DFT results

Task: estimate the SevenNet-l3i5 (machine-learned potential) result for cadmium at the palladium position (Cd_Pd) in ScZr₂PdCu₂Al₃ [Amm2] (1 in 4).
Answer: substitutional energy 2.35 eV

Q: What does r²SCAN give for Bi substituting for Te (site 1 of 3) in Ag2SnTe3 [Fdd2] (1 in 12)?
A: The substitutional energy is 0.74 eV.

Task: estimate the SCAN+rVV10 result for bismuth at the tellurium position (Bi_Te) (6-fold site) in As₂Te₃ [P-1] (1 in 21).
Answer: substitutional energy 0.83 eV

Q: What does MVS give for Cu₂ZnGeSe₄ [Fmm2]?
A: The median optical transition energy is 4.726 eV.

Q: What does r²SCAN give for the (010) surface of Fr4RbBr5 [Immm] (10.9 Å film)?
A: The specific surface energy is 0.09 J/m².

Task: estimate the rev-vdW-DF2 result for gallium at the indium position (Ga_In) in intermetallic MgPd₃In₃ [R-3m] (1 in 12) (remark: doubtful: it includes the strain energy of another functional's geometry).
Answer: substitutional energy -0.04 eV

Task: estimate the LDA+SOC result for the (0 0 1) face of UMoC₂ (uranium molybdenum carbide) [Pnma] (11.0 Å film) (remark: doubtful: it includes the strain energy of another functional's geometry).
Answer: specific surface energy 3.40 J/m²

Task: estimate the PBEsol result for phosphorus at the oxygen position (P_O) (site 2 of 3) in Sr₂Sn₃O₈ (strontium tin oxide) [C2/m] (1 in 16).
Answer: theoretical energy gap between occupied and unoccupied states 0.344 eV